At the DD-r²SCAN level, a F–N defect pair (F_O–N_O) in monoclinic HfO2 (P21/c, No. 14) (lowest formation energy configuration for each q) (remark: the pair may not be bound; the supercell may bias an open shell's anisotropy; not checked against measurements) shows a slope of defect formation energy vs. (001) biaxial tensile strain, charge state +3, Fermi level at VBM of -33 meV/% and a formation energy change per unit tensile strain under [100] uniaxial stress, q = +3, EF at the valence band maximum of 59 meV/%.